Simulation summary

formula & symmetry & system & theory & electron work function [eV] & expt. \\
\hline
Zr5N2 & C2/c & (001) surface & r2SCAN+rVV10 & 2.94 & - \\
A15 trimolybdenum silicide & Pm-3n, no. 223 & (310) surface & r2SCAN+rVV10 & 4.44 & - \\
FeZrSb & F-43m, no. 216 & (110) surface & r2SCAN & 4.01 & - \\
CoW2B2 & Immm, no. 71 & (112) surface, spin-unpolarized & r2SCAN & 4.97 & - \\
LaNi4Pt & F-43m & (100) surface & r2SCAN & 4.21 & - \\
Mg7Ba2 & R-3m, no. 166 & (0001) surface & r2SCAN+rVV10 & 2.39 & - \\
CuMg4Y & Cmmm, no. 65 & (110) surface & r2SCAN & 3.50 & - \\
ZnHf2 & I4/mmm, no. 139 & (100) surface & r2SCAN & 3.66 & - \\
ZnTa4B & P4/mcc, no. 124 & (112) surface & PBEsol & 3.97 & - \\
Pb5Co3Ge & C2/m, no. 12 & (010) surface & r2SCAN & 4.10 & - \\
L10 CdPd & - & (100) surface & r2SCAN & 3.98 & - \\
HfRe2 & P63/mmc & (10-11) surface & r2SCAN & 3.65 & - \\
B2 RhAl & Pm-3m & (211) surface & r2SCAN & 4.64 & - \\
GaPt4Fe3 & P4/mmm, no. 123 & (001) surface & r2SCAN & 4.18 & - \\
Ag2CuSbSe4 & I-42m & (102) surface & r2SCAN+rVV10 & 5.54 & - \\
L12 Al3Dy & - & (221) surface & r2SCAN & 3.86 & - \\
Ti4InN3 & P6_3/mmc, no. 194 & (0001) surface & r2SCAN & 4.48 & - \\
ZnNiY & Pnma, no. 62 & (210) surface, spin-unpolarized & r2SCAN & 3.56 & - \\
Au4Ti & I4/m, no. 87 & (231) surface & r2SCAN & 4.88 & - \\
Ti5O2 & C2/c, no. 15 & (001) surface & r2SCAN & 3.04 & - \\
Ti2Ga & P63/mmc & (11-20) surface & r2SCAN & 4.36 & - \\
Al2CoFe4 & R-3m, no. 166 & (11-20) surface & r2SCAN & 4.74 & - \\
L12 Ni3Ge & - & (110) surface & r2SCAN & 4.69 & - \\
W8Nb & I4/mmm, no. 139 & (332) surface & r2SCAN & 4.22 & - \\
CoSc2 & I4/mmm, no. 139 & (001) surface, spin-unpolarized & r2SCAN & 3.58 & - \\
beta-tungsten & - & (100) surface & r2SCAN & 4.57 & W (Im-3m): work function 4.5 eV ((100) face) \\
ZnCu2Ni & P4/mmm, no. 123 & (221) surface, spin-unpolarized & r2SCAN & 4.59 & - \\
Co2La2Te & P6_3/mmc, no. 194 & (0001) surface & r2SCAN & 4.84 & - \\
NaSn3Se4 & I4/mmm & (105) surface & r2SCAN+rVV10 & 4.50 & - \\
AlFe10B3 & Fm-3m, no. 225 & (100) surface & r2SCAN & 4.41 & - \\
Al2Mo & P6_222, no. 180 & (0001) surface & r2SCAN & 4.33 & - \\
fluorite-type Sn2Pt & - & (211) surface & r2SCAN & 4.45 & - \\